Compound; System; Functional; Remark; Result
MFM capacitor at V = 0 (film: Pca21 ZrO2 (001), both electrodes: IrO2 (100) with O termination); 8 cation planes thick, rutile IrO2 strained to fit the film, single domain, polarization counted from cubic fluorite, polarity named as it started, at the interface that the polarization points away from; r2SCAN+rVV10; "not checked against measurements; the film didn't stay uniform, so its phase and any polarization are only the starting ones; an electrode reconstructed; an interface reacted; the film reconstructed here"; "2D density of O(film)···Ir(electrode) close contacts 8.8 per nm²; minimum d(O–Ir) across the interface (film O, electrode Ir) 1.95 Å; mean contact distance between the film's oxygen and the electrode's iridium atoms 1.99 Å; 2D density of Zr(film)···O(electrode) close contacts 11.3 per nm²; minimum d(Zr–O) across the interface (film Zr, electrode O) 1.99 Å; mean contact distance between the film's zirconium and the electrode's oxygen atoms 2.28 Å"
a shorted capacitor of tetragonal (P4mm) BaTiO3 (001) between Ir(001) electrodes; 17 cation planes thick, ending in TiO2, fcc Ir strained to fit the film, abrupt single-domain model, at the interface that the polarization points toward; r2SCAN+rVV10; not checked against measurements; "2D density of O(film)···Ir(electrode) close contacts 12.7 per nm²; minimum d(O–Ir) across the interface (film O, electrode Ir) 2.05 Å; mean contact distance between the film's oxygen and the electrode's iridium atoms 2.05 Å; 2D density of Ti(film)···Ir(electrode) close contacts 25.4 per nm²; minimum d(Ti–Ir) across the interface (film Ti, electrode Ir) 2.78 Å; mean contact distance between the film's titanium and the electrode's iridium atoms 2.78 Å"
MFM capacitor at V = 0 (film: Pca21 Hf0.5Zr0.5O2 (001), both electrodes: IrO2 (100) with O termination); 8 cation planes thick, ordered alloy, rutile IrO2 strained to fit the film, abrupt single-domain model, polarization counted from cubic fluorite, at the interface that the polarization points away from; r2SCAN+rVV10; "not checked against measurements; the film became distorted at an interface; the film reconstructed here"; "2D density of O(film)···Ir(electrode) close contacts 7.6 per nm²; minimum d(O–Ir) across the interface (film O, electrode Ir) 1.87 Å; mean contact distance between the film's oxygen and the electrode's iridium atoms 1.95 Å; 2D density of Zr(film)···O(electrode) close contacts 5.0 per nm²; minimum d(Zr–O) across the interface (film Zr, electrode O) 2.13 Å; mean contact distance between the film's zirconium and the electrode's oxygen atoms 2.35 Å"